Simulation summary

- Ni14AlP (space group P4/mmm): r2SCAN μ0M 0.53 T, spin polarization P at the Fermi energy -74 %
- NbMnSn4 (space group P6222): r2SCAN μ0M 0.30 T, spin polarization P at the Fermi energy -14 %
- Rb2Cu2PuTe4 (space group C2/m): r2SCAN+rVV10 μ0M 0.18 T, spin polarization P at the Fermi energy 64 %
- MgZr3Co4 (space group R-3m): r2SCAN μ0M 0.22 T, spin polarization P at the Fermi energy 49 %
- Y6Se2S3 (space group R-3m): r2SCAN μ0M 0.047 T, spin polarization P at the Fermi energy -17 %
- K3LiU2S6 (space group C2/m): r2SCAN+rVV10 μ0M 0.15 T, spin polarization P at the Fermi energy 100 %
- La4Rh6O19 (space group I23): r2SCAN μ0M 0.26 T, spin polarization P at the Fermi energy -85 %
- Sc6TaO12 (space group R-3): r2SCAN μ0M 0.053 T, spin polarization P at the Fermi energy -90 %
- RbCaNpBr6 (space group P-31c): r2SCAN+rVV10 μ0M 0.14 T
- Ni14AlSi (space group P4/mmm): r2SCAN μ0M 0.54 T, spin polarization P at the Fermi energy -74 %
- NpIClF (space group R3m): r2SCAN+rVV10 μ0M 0.44 T
- NaTl3Mn2Br9 (space group P-3m1): r2SCAN+U+rVV10 μ0M 0.24 T, spin polarization P at the Fermi energy 100 %